Crystal  Space group  System  Method  Remark  Result
In$_3$Ba$_{12}$O$_4$  No. 204  -  r2SCAN+rVV10  -  crystal elongation from the Wulff construction 1; Wulff shape flatness 1; area-weighted mean surface energy from the Wulff construction 0.533 J m-2; formation energy of a 5-nanometer particle -1.269 eV atom⁻¹; particle sphericity from the Wulff construction 0.96
Nb$_2$CaKO$_6$  No. 65  -  r2SCAN+rVV10  -  G 103 GPa; elastic modulus (E) 259 GPa
Y₂MnCo₂  #71  -  r2SCAN  -  density ρ 6.18 g/cm³; formation energy ΔE$_{cp}$ relative to the most competing phases 59 meV/atom; atomization energy per atom 4.26 eV atom⁻¹; density of states at the Fermi level 0.50 per eV per atom
ordered SrSe$_{0.5}$S$_{0.5}$  No. 166  -  derived from HSE06, and from the study of doping limits (r2SCAN+rVV10, against HSE06's band edges)  -  width of the Fermi-level window between the doping limits 5.08 eV
Al$_6$Ge$_5$  No. 167  -  DD-RSH-CAM with spin-orbit coupling  -  calculated difference between the lowest direct and fundamental band gaps (E$_{dir}$ − E$_g$) in DD-RSH-CAM 0.31 eV
CdHgMg$_2$S$_4$  No. 115  neutral V$_\text{Cd}$ center, Cd-rich limit  r2SCAN+rVV10  -  ΔE$_f$ 4.71 eV
RuTiGe  No. 46  neutral V$_\text{Ti}$ center  r2SCAN  -  net magnetic moment of the vacancy supercell relative to the pristine supercell 0.00 μB
AlFe$_{14}$V(111) surface  No. 65  slab: large  RPBE  -  RPBE adsorption energy of O -1.311 eV
ordered Ga$_{0.75}$Al$_{0.25}$N  No. 6  Ca$_\text{Al}$ center  the study of a defect (r2SCAN, against HSE06's band edges, with one trapped carrier's self-interaction removed)  -  E$_f$(defect) at E$_F$ = (E$_V$ + E$_C$)/2 for the most favorable chemical potentials 2.29 eV
Nb4CoSi  P4/mcc  (110) surface  r2SCAN  on the second side of (110)  r²SCAN barrier height E$_b$ for dissociative chemisorption of gaseous N$_2$ 0.00 eV
BaGa2As2  P21/c  (121) surface  band alignment in G0W0 (on r2SCAN's bands)  -  quasiparticle ionisation energy (IE) from G_0W_0 4.56 eV; electron affinity χ at the G_0W_0 level 2.69 eV
IrY$_4$Te$_3$  No. 65  -  r2SCAN+rVV10  -  mean atomic volume 28.3 Å3/atom
cubic palladium diselenide  -  -  r2SCAN  -  net spin moment 0.00 μ_B/atom
MgIn$_2$Te$_4$ (magnesium indium telluride)  No. 82  atoms: as cut  G0W0@r2SCAN  -  calculated electronic energy gap E$_g$ in the G0W0 approximation 2.36 eV
ilmenite-type VCuO$_3$  No. 148  -  r2SCAN+rVV10  -  G 44 GPa; elastic modulus (E) 122 GPa
β-lead(II) orthovanadate(11-1) surface  -  -  r2SCAN  -  E$_{surf}$ 0.37 J m-2
Ta$_4$HfBa$_3$O$_{15}$  No. 127  -  r2SCAN+rVV10  -  mean atomic volume 13.9 Å3/atom
OsCo(001) surface  No. 51  -  r2SCAN  -  E$_{surf}$ 2.69 J m-2
Sn$_3$Ca  No. 221  -  r2SCAN+rVV10  -  bulk modulus 52 GPa
InPtMg(111) surface  No. 62  -  r2SCAN+rVV10  perhaps lowered by a distortion  E$_{surf}$ 1.13 J m-2
Co$_{15}$Ti$_2$Y$_2$(10-11) surface  No. 166  -  r2SCAN  -  WF 3.74 eV
PdSr$_3$Li(102) surface  No. 62  -  r2SCAN  -  WF 2.61 eV
pyrochlore yttrium hafnate  No. 227  -  HSE06  -  calculated minimum direct energy gap 4.81 eV; calculated E$_{gap}$ with SO coupling 4.74 eV
Zn$_2$MgTe$_2$S(010) surface  No. 44  -  r2SCAN+rVV10  -  E$_{surf}$ 0.52 J m-2